Formula & Symmetry & Case & Theory & Remark & Result & experiment \\
\hline
Nb$_{2}$SiC & #194 & (0001) plane strained biaxially by -1% & r²SCAN & - & strain perpendicular to the (0001) plane 0.990 % & - \\
In3BP2As2 & Cmm2 & - & r2SCAN+D4 & - & electron band mass 0.24 mₑ & - \\
V$_{5}$Ru$_{4}$Co & #123 & (001) plane strained biaxially by -0.75% & PBEsol+DMFT & - & largest local d moment surviving at long times in the paramagnet 0.917 μ_B; instantaneous d-shell moment (maximum over sites) 1.930 μ_B; QP mass enhancement 1.803 & - \\
Pt$_{5}$CuP & #123 & +1.2% strain applied along the [100] axis & LAK & - & D(E) averaged from about 0.2 eV below to about 0.2 eV above E$_{F}$ 0.716 states/eV per atom & - \\
AgBi & Cmcm & - & optPBE-vdW & - & volume per atom 25.4 A^3/atom & - \\
Co$_{3}$Ag$_{4}$Cu & #10 & - & MS1 & - & D(E) averaged from about 0.2 eV below to about 0.2 eV above E$_{F}$ 0.408 states/eV per atom; electron spin polarization in an energy window around E$_{F}$ -33.55 %; maximum atom-resolved spin moment 2.150 μ_B & - \\
CuHg2AlSe4 & Cm & - & HSE & - & computed band gap 0.63 eV & - \\
MoRh$_{4}$Cu & #97 & - & PET-OMat-S (machine-learned potential) & - & lowest ω$_{opt}$(Γ) (< 0 if imaginary) 36.30 cm-1 & - \\
GaAsAl$_{4}$N$_{2}$P$_{4}$ & #8 & - & HSE & - & computed band gap 1.50 eV & - \\
Ba$_{4}$Ni & #43 & - & r²SCAN & - & volume per atom 51.8 A^3/atom & - \\
BaAg$_{2}$SbSi & #107 & - & r²SCAN & - & volume per atom 24.5 A^3/atom & - \\
In$_{2}$AsPS$_{6}$ & #59 & - & r²SCAN & - & ΔE$_{f}$ -0.23 eV per atom & - \\
Pt$_{3}$AgCd$_{2}$ & #123 & - & GGA-PBEsol & - & volume per atom 16.4 A^3/atom & - \\
ZrS$_{2}$ & #186 & - & r2SCAN+D3(BJ) & - & elastic stiffness c33 35.50 GPa; elastic stiffness c44 6.79 GPa; ν$_{VRH}$ 0.248 & - \\
CuIn$_{3}$As$_{2}$S$_{2}$ & #115 & - & r²SCAN & without LO-TO splitting & highest Γ-point phonon frequency 295 cm-1 & - \\
Ti$_{2}$CrMo & #123 & - & rev-vdW-DF2+SOC & - & D(E) averaged from about 0.2 eV below to about 0.2 eV above E$_{F}$ 1.389 states/eV per atom; maximum atom-resolved spin moment 1.918 μ_B; maximum absolute m$_{orb}$ over all atomic sites 0.015 μ_B & - \\
AuNi$_{2}$InSb & #156 & - & DFT-LDA & - & ΔE$_{f}$ -0.19 eV per atom & - \\
Ta$_{3}$WTi$_{2}$C$_{6}$ & #164 & - & r2SCAN+rVV10 & - & volume per atom 10.6 A^3/atom & - \\
AuTl & #62 & - & HSE & - & Debye temperature derived from elastic moduli 83.45 K & - \\
D022 NbAl$_{3}$ & - & +2.25% [100]/[001] shear strain & DFT-LDA & - & computed band gap 0.00 eV & unstrained NbAl3 (phase not stated): band gap = 0 eV (metallic, no gap) \\
Ag$_{2}$ZnAsSeS$_{3}$ & #9 & - & GGA-PBEsol & - & ΔE$_{f}$ -0.17 eV per atom & - \\
FePd3Ni4 & I4/mmm & - & GGA-PBEsol & - & compression modulus 212 GPa & - \\
LaTaO$_{4}$ & #61 & - & r²SCAN & - & m$_{h}$* (harmonic average over directions) 0.914 mₑ & - \\
Co$_{5}$GaC$_{2}$ & #71 & - & GGA-PBEsol & - & computed band gap 0.00 eV & - \\